DFT results

La2Ni4Sn3Sb (space group P-4m2) by r²SCAN -> ε_1 at 633 nm -0.68, absorptive part ε_2 of the complex permittivity for 633 nm light 14
Zn5Al (space group Amm2) by r²SCAN -> ε_1 at 633 nm -39, absorptive part ε_2 of the complex permittivity for 633 nm light 53
YIr2Ga5 (space group Immm) by r²SCAN -> ε_1 at 633 nm 1.1, absorptive part ε_2 of the complex permittivity for 633 nm light 20
Cu5AgAu4 (space group P4/mmm) by r²SCAN -> ε_1 at 633 nm -9.8, absorptive part ε_2 of the complex permittivity for 633 nm light 6.7
Na3Au2Sn4 (space group C2/m) by r²SCAN -> ε_1 at 633 nm 15, absorptive part ε_2 of the complex permittivity for 633 nm light 22
C16H8Br6IS12 (space group P-1) by r2SCAN+rVV10 -> ε_1 at 633 nm 5.1, absorptive part ε_2 of the complex permittivity for 633 nm light 0.18
Y6BiAs2Te3 (space group C2/m) by r2SCAN+rVV10 -> ε_1 at 633 nm 5.7, absorptive part ε_2 of the complex permittivity for 633 nm light 5.4
AuSb2P (space group Cm) by r²SCAN -> ε_1 at 633 nm -13, absorptive part ε_2 of the complex permittivity for 633 nm light 25
Sn4P3 (space group R-3m) by r²SCAN -> ε_1 at 633 nm -13, absorptive part ε_2 of the complex permittivity for 633 nm light 54
ordered CaMg0.5Zn0.5 (space group P4/mmm) by r²SCAN -> ε_1 at 633 nm -6.6, absorptive part ε_2 of the complex permittivity for 633 nm light 9.2
Mg8Pd2Bi (space group C2/m) by r²SCAN -> ε_1 at 633 nm -16, absorptive part ε_2 of the complex permittivity for 633 nm light 21
Ag5Al (space group P2/m) by r²SCAN -> ε_1 at 633 nm -18, absorptive part ε_2 of the complex permittivity for 633 nm light 8.1
La2Rh5InSi2 (space group P4/mbm) by r²SCAN -> ε_1 at 633 nm 3.6, absorptive part ε_2 of the complex permittivity for 633 nm light 19
Sr2YPd4Sn3 (space group P-4m2) by r²SCAN -> ε_1 at 633 nm -5.5, absorptive part ε_2 of the complex permittivity for 633 nm light 9.8
RhPtGe2 (space group P2_1/m) by r²SCAN -> ε_1 at 633 nm 11, absorptive part ε_2 of the complex permittivity for 633 nm light 21
Au4GaSn (space group C2/m) by r²SCAN -> ε_1 at 633 nm -13, absorptive part ε_2 of the complex permittivity for 633 nm light 16